Simulation summary

- trigonal PbSi$_6$C (space group P3m1, no. 156): r2SCAN meta-GGA average DOS within approximately ±0.2 eV of the Fermi level 0.215 states/eV per atom
- monoclinic BaHfP$_2$O$_8$ (space group C2/m, no. 12), -0.75% strain applied along the [001] axis: HSE06+BSE binding energy of the lowest zero-momentum exciton 1.348 eV, lowest bright exciton energy 5.708 eV, n(589 nm) with excitonic effects 1.780
- D022 VNi$_3$, (001)-plane biaxial strain: -0.75%: PET-OMAD-S (machine-learned potential) lowest Γ-point phonon frequency excluding acoustic modes (imaginary reported as negative) 210.9 cm-1
- tetragonal YCuOSe (space group P4/nmm, no. 129): DFT (PBEsol) bulk modulus B 93 GPa
- cubic MgSc$_2$In (space group Fm$\bar{3}$m, no. 225): DFT-LDA volume 20.8 Å³/atom
- InAsS3 (space group Cmc21): rVV10 computed E$_g$^dir 1.296 eV
- tetragonal EuMnCoP$_2$ (space group I$\bar{4}$m2, no. 119): r2SCAN meta-GGA (remark: doubtful: it relaxed to a cell whose proportions differ from the given one's by over 8%) volume 16.7 Å³/atom
- trigonal ZrTi$_2$Ni$_3$Si$_3$ (space group P3m1, no. 156), (0001)-plane biaxial strain: -1.5%: DFT-LDA computed E$_g$^dir 0.862 eV
- monoclinic Ba$_2$MgB$_2$S$_6$ (space group C2/m, no. 12): DFT (PBEsol) volume 21.8 Å³/atom
- monoclinic SnSi$_3$Ge$_6$ (space group Cm, no. 8), [010]–[100] shear strain: +1.12%: SevenNet-0 (machine-learned potential) (remark: without LO-TO splitting) ω$_{max}$(Γ) 337 cm-1
- cubic MnPb$_4$ (space group Im$\bar{3}$m, no. 229): HSE06 hybrid DFT bulk modulus B 40 GPa
- tetragonal LuMgNO (space group P4/mmm, no. 123), (110)-plane biaxial strain: +1%: r2SCAN meta-GGA strain-induced change in total energy 2.850 meV atom⁻¹, mean in-plane stress σ$_∥$ (positive = tensile) 3.747 GPa